Simulation summary

crystal  symmetry  functional  remark  result
Be2CdS2Se  C222, orthorhombic  DFT-LDA  doubtful  hole mass (harmonic mean over directions) 0.451 m_e
Y4Se3STe2  C2  GLLB-SC  -  hole mass (harmonic mean over directions) 0.410 m_e
WCdBa2O6  I4/m, tetragonal  MS-PBEl  doubtful  hole mass (harmonic mean over directions) 1.031 m_e
AuCaH3  R3m, rhombohedral  r2SCAN meta-GGA  -  hole mass (harmonic mean over directions) 0.647 m_e
WCa2O5  C2, monoclinic  TASK  doubtful  hole mass (harmonic mean over directions) 2.605 m_e
Zn5HgSe6  P3m1, trigonal  DFT (PBEsol)  doubtful: the gap is so narrow that the bands may be inverted  hole mass (harmonic mean over directions) 0.186 m_e
SrCa3Ge2O8  Pm  PBEsol+D3(BJ)  -  hole mass (harmonic mean over directions) 2.148 m_e
CsH2As  C2, monoclinic  r2SCAN+D4  -  hole mass (harmonic mean over directions) 0.607 m_e
Li2CsSbBr6  R-3, rhombohedral  DFT (PBEsol)  -  hole mass (harmonic mean over directions) 2.474 m_e; shear modulus (Hill average) 6.32 GPa; Young's modulus (Hill average) 16.25 GPa; elastic constant C11 26.51 GPa; elastic constant C12 8.51 GPa
Al3InP2Sb2  Amm2, orthorhombic  DFT-LDA  doubtful: the gap is so narrow that the bands may be inverted  hole mass (harmonic mean over directions) 0.150 m_e
ZnMgK2STe2  Cm, monoclinic  DFT (PBEsol)  -  hole mass (harmonic mean over directions) 0.494 m_e; shear modulus (Hill average) 10.96 GPa; Young's modulus (Hill average) 28.12 GPa; Poisson's ratio (Hill average) 0.283; longitudinal speed of sound in a polycrystal 3.175 km/s
Mg4RbPAs2  P4/mmm, tetragonal  DFT (PBEsol)  -  hole mass (harmonic mean over directions) 0.696 m_e; shear modulus (Hill average) 17.25 GPa; Young's modulus (Hill average) 43.25 GPa; elastic constant C11 85.11 GPa; elastic constant C12 14.66 GPa
YAgHfS4  Imma  r2SCAN meta-GGA  -  hole mass (harmonic mean over directions) 0.439 m_e
AlLuLa2O6  P21/c, monoclinic  r2SCAN+D3(BJ)-ATM  -  hole mass (harmonic mean over directions) 1.465 m_e
RhRbS2  P-3m1, trigonal  AM05  -  hole mass (harmonic mean over directions) 1.253 m_e
SnTiS4  P3m1, trigonal  DFT-LDA  -  hole mass (harmonic mean over directions) 0.205 m_e
TiAu2Cs2S4  C222, orthorhombic  TASK  -  hole mass (harmonic mean over directions) 0.656 m_e
Ca2CdS3  Immm  r2SCAN meta-GGA  doubtful  hole mass (harmonic mean over directions) 0.664 m_e
CsScSe2  R-3m  LAK  -  hole mass (harmonic mean over directions) 0.460 m_e
InSbV2O8  P2, monoclinic  DFT (PBEsol)  doubtful  hole mass (harmonic mean over directions) 1.552 m_e
GaAlSrGe2O8  P3, trigonal  AK13  doubtful  hole mass (harmonic mean over directions) 8.197 m_e
RhAgS2  P3m1, trigonal  SOGGA  -  hole mass (harmonic mean over directions) 0.875 m_e; energy relative to the R-3m structure 59.59 meV/atom
Rb5H4Cl  Immm, orthorhombic  HSE06 hybrid DFT  doubtful  hole mass (harmonic mean over directions) 1.645 m_e
ZnCd4SeTe4  I-4m2, tetragonal  r2SCAN meta-GGA  -  hole mass (harmonic mean over directions) 0.221 m_e
ZnBeS2  Cm, monoclinic  DFT (PBEsol)  -  hole mass (harmonic mean over directions) 0.472 m_e; shear modulus (Hill average) 47.24 GPa; Young's modulus (Hill average) 120.0 GPa; Poisson's ratio (Hill average) 0.271; longitudinal speed of sound in a polycrystal 6.569 km/s; transverse speed of sound in a polycrystal 3.685 km/s
GaAl3Hg2Se4  Cm, monoclinic  mTASK  doubtful  hole mass (harmonic mean over directions) 1.526 m_e
Ca4P2IBr  P2/m, monoclinic  LDA (VWN)  -  hole mass (harmonic mean over directions) 0.729 m_e
Al2InScN4  C2/m, monoclinic  DFT (PBEsol)  doubtful: two programs disagree under PBEsol  hole mass (harmonic mean over directions) 0.737 m_e
InGeTe3  R-3, rhombohedral  vdW-DF3-opt1  doubtful  hole mass (harmonic mean over directions) 0.416 m_e
CaRb2ClI3  Immm, orthorhombic  MS2  doubtful  hole mass (harmonic mean over directions) 1.643 m_e
Al3GaO4  C2  DFT-LDA  -  hole mass (harmonic mean over directions) 1.122 m_e
Co4P4SeS3  R3, rhombohedral  optPBE-vdW  -  hole mass (harmonic mean over directions) 0.501 m_e; energy of mixing from CoPS and CoPSe in the P213 structure 11.40 meV/atom